First-principles data

A neutral O vacancy in CsMnO6At (space group P312) (27-atom cell) was studied in HSE, where its calculated widest gap in the density of states around EF equals 1.782 eV, its calculated energy gap between occupied and unoccupied states equals 1.782 eV, its net spin magnetisation per cell equals 7 μB and its maximum local spin moment equals 2.905 μB.

Within r²SCAN, In4PtIrSc2 (space group Amm2, No. 38) is found to have a unit-cell edge length a of 8.502 Å, a cell parameter along the b axis of 3.804 Å and a cell parameter along the c axis of 10.20 Å.

Within r²SCAN, a neutral Al vacancy (site 4 of 5) in Ga2Al5As7 (space group R3m) (42-atom cell, from the pure elements) is found to have a formation enthalpy of 4.61 eV.

Neutral antisite aluminum on the manganese sublattice in AlFe2Mn (space group F-43m, No. 216) (vs. pure elements, 32 atoms/cell) was studied in rMS-RPBEl (remark: doubtful: it includes the strain energy of another functional's geometry), where its formation enthalpy equals -5.46 eV.

A neutral chlorine vacancy defect in a sheet of AsSeCl (calculated in a cell of 36 atoms) was studied in HSEsol (remark: doubtful), where its E_vac − E_CBM equals 4.40 eV.

Within HISS, the GaZn2AgO4 (100) surface (space group I-42m, No. 121) (7.2-Å-thick slab) is found to have a calculated bandgap energy of 2.81 eV.

Within GGA-PBEsol, substitutional nickel on the cobalt site in GaCoCuO4 (space group Imma, No. 74) (substitution level 1/4) (remark: not the ground state) is found to have an electronic DOS in a window of about ±0.4 eV centered on the Fermi energy of 0.657 states/eV per atom, a spin polarisation near the Fermi level of -8.96 %, a net spin magnetisation per cell of 9.45 μB and a maximum local spin moment of 2.388 μB.

Substitutional lanthanum on the vanadium site in paramontroseite VO2 (space group Pnma, No. 62) (substitution level 1/8) was studied in vdW-DF-cx (remark: doubtful: it includes the strain energy of another functional's geometry), where its substitution energy equals -1.74 eV.

Substitutional carbon on the nitrogen site (next to 4 Ti and 2 W) in W2Ti2N3 (space group I4/mmm, No. 139) (substitution level 1/15) was studied in r²SCAN, where its unit-cell edge length a equals 4.244 Å, its cell parameter along the c axis equals 8.320 Å, its doped-site bond distance d_avg, averaged over the 6 nearest neighbours equals 2.095 Å and its volume change per atom equals 0.359 %.

A (010) film of AuAsTe (about 8 Å thick (on the ordered crystal's own axes)) was studied in DFT-LDA, where its electronic DOS in a window of about ±0.2 eV centered on the Fermi energy equals 0.346 states/eV per atom.

Substitutional cadmium on the indium site in BiInAuNi3 (space group P3m1, No. 156) (substitution level 1/6) was studied in r²SCAN, where its substitution energy equals 0.24 eV.

tau-AlMn was studied in MS-PBEl, where its electronic DOS in a window of about ±0.4 eV centered on the Fermi energy equals 0.524 states/eV per atom, its spin polarisation near the Fermi level equals -41.67 % and its maximum local spin moment equals 2.638 μB. When AlMn (τ, P4/mmm) is measured, the ordered moment is 1.94 μB (for Mn).

the Zn4Au2Mg3 (010) surface (space group C2/m, No. 12) (6.4-Å-thick slab) was studied in r²SCAN, where its vacuum work function equals 4.12 eV.

Within r2SCAN-L, substitutional sodium on the aluminum site (site 2 of 2) in D022 Al3Nb (3.7% Na doping) is found to have an electronic DOS in a window of about ±0.4 eV centered on the Fermi energy of 0.289 states/eV per atom.

Sc4GeAs2Se (space group P2/m) was studied in TM (remark: doubtful: it includes the strain energy of another functional's geometry), where its formation energy from the elements equals -1.37 eV per atom.

A neutral Au vacancy (next to 12 Cu) in Au3Cu8 (space group C2/m) (33-atom cell) was studied in HSE12, where its electronic DOS in a window of about ±0.4 eV centered on the Fermi energy equals 0.221 states/eV per atom.

the dhcp FeH (11-20) surface (space group P63/mmc, No. 194) (3.9-Å-thick slab) was studied in HSE, where its magnetic moment per atom equals 1.47 Bohr magnetons per atom.

Within r2SCAN+D3(BJ), an isolated sheet of V2MgO2F8 (space group C2/m, No. 12) (3-layer) is found to have an IP of 10.22 eV.

the HfMgAs2 (11-20) surface (space group R-3m, No. 166) (11.4-Å-thick slab) was studied in HSE, where its IP equals 4.55 eV.

Within GGA-PBEsol, In2ScLu5O (space group I4mm, No. 107) is found to have a formation energy from the elements of -0.90 eV per atom.

The (001) surface of LiMgCl2Br (space group P21/m) (9.0 Å film) was studied in HISS+SOC (remark: doubtful: it includes the strain energy of another functional's geometry), where its specific surface energy equals 0.22 J/m².

Substitutional chlorine on the oxygen site (6-fold site) in NbSr6O8 (space group I4/mmm, No. 139) (substitution level 1/16) was studied in optPBE-vdW, where its electronic DOS in a window of about ±0.4 eV centered on the Fermi energy equals 0.459 states/eV per atom.

IrPdTe3 (space group Cmc21, No. 36) was studied in PET-OMat-S (machine-learned potential), where its atomic volume equals 23.8 Å3/atom.

Substitutional oxygen on the nitrogen site in Zr2Hf5N2 (space group C2/m, No. 12) (substitution level 1/8) was studied in r2SCAN+D3(BJ), where its electronic DOS in a window of about ±0.4 eV centered on the Fermi energy equals 0.798 states/eV per atom.

Within OFR2, Ni4CaAsP2 (space group P4/mmm, No. 123) is found to have an electronic DOS in a window of about ±0.4 eV centered on the Fermi energy of 0.647 states/eV per atom.

Within r²SCAN, the (10-11) surface of MnSn (space group P6/mmm) (7.4 Å film) is found to have a specific surface energy of 1.05 J/m².

Within GGA-PBEsol, SnAg4Pd (space group C2/m, No. 12) is found to have a formation energy from the elements of -0.11 eV per atom.

Within GGA-PBEsol, SnRhLa (space group P-62m, No. 189) is found to have an atomic volume of 22.3 Å3/atom.

Ni4Si (space group I4/m, No. 87) was studied in v2-sregTM, where its electronic DOS in a window of about ±0.4 eV centered on the Fermi energy equals 1.174 states/eV per atom.

Within GGA-PBEsol, the FeMgF4 (001) surface (space group C2/c, No. 15) (5.3-Å-thick slab) is found to have an E_vac − E_CBM of 4.12 eV.

Within r2SCANh, S substituting for Cr in K2Cr2O7 (space group C2/c) (1 in 8) is found to have a calculated widest gap in the density of states around EF of 3.669 eV and a calculated energy gap between occupied and unoccupied states of 3.669 eV.

Substitutional copper on the antimony site (5-fold site) in stibnite (Sb2S3) (substitution level 1/16) was studied in HSE, where its calculated widest gap in the density of states around EF equals 0.838 eV, its calculated energy gap between occupied and unoccupied states equals 0.333 eV, its net spin magnetisation per cell equals 2 μB and its maximum local spin moment equals 0.519 μB. Measurements on undoped Sb2S3 (Pnma) find a band gap of 1.62 eV.